First-principles data

Compound; Space group; Functional; Remark; Magnetization M [Bohr magnetons per atom]
CuVF6; P-1; DFT (r2SCAN); -; 0.0
Ti2VMo2; I4/mmm; DFT (r2SCAN); the magnetic order is undecided; 0.0
LiCa5BiS2F10; I4mm; DFT (r2SCAN); -; 0.0
BeAlB3O7; P-43m; DFT (r2SCAN); -; 0.0
BaPtSe3; P63/mmc; r2SCAN+rVV10; -; 0.0
CoIrSb6; Pmmn; DFT (r2SCAN); -; 0.0
Rb3KLi2Fe2F12; R3m; DFT (r2SCAN); -; 0.0
MoRu3Os4; P-6m2; DFT (r2SCAN); -; 0.0
Li2In4AlAs3Se4; C2; r2SCAN+rVV10; -; 0.0
BaZrSb2O6; P-3m1; r2SCANh; -; 0.0
Ga2HfO5; C2/m; hybrid DFT (HSE06); -; 0.0
CuTaO3; R-3c; r2SCAN+rVV10; -; 0.0
Gd4Ti3O12; P-1; DFT (r2SCAN); the magnetic order is undecided; 0.0
Y4PtS2; Cmcm; r2SCAN+rVV10; the magnetic order is undecided; 0.1
MnFeNi2B4; Pmm2; DFT (r2SCAN); -; 0.6
Th2PN2H; Cmcm; r2SCAN+D4; -; 0.0
Ag4Hf3S8; P213; DFT (r2SCAN); -; 0.0
tau-Ti3Ni20B6; -; DFT (r2SCAN); -; 0.0
KZr2Ni2BiSb2; P3m1; DFT (r2SCAN); -; 0.0
Mg2Ni9Ge8; P6/mmm; DFT (r2SCAN); -; 0.0
Cs2NdIO6; Fm-3m; r2SCAN+rVV10; 4f moments left out; 0.0
HgCdAs4; F222; r2SCAN+rVV10; -; 0.0
Ba2CaAl2O6; R-3m; DFT (r2SCAN); -; 0.0
HfReC2; P63/mmc; DFT (r2SCAN); the magnetic order is undecided; 0.1
NbGe2; Fddd; DFT (r2SCAN); -; 0.0
Cs2Cd3Te4; P42/mcm; r2SCAN+rVV10; -; 0.0
SnSi2N2; Cmc21; DFT (r2SCAN); -; 0.0
Dy12Pb4B3C; Im-3m; DFT (r2SCAN); 4f moments left out; 0.0
Mg2Sc3N4; R-3m; DFT (r2SCAN); -; 0.0
Hf2GaSb; P21; r2SCAN+rVV10; -; 0.0
BaTe3; P-421m; r2SCAN+rVV10; -; 0.0
Y5Cd2Bi; I4/mcm; DFT (r2SCAN); -; 0.0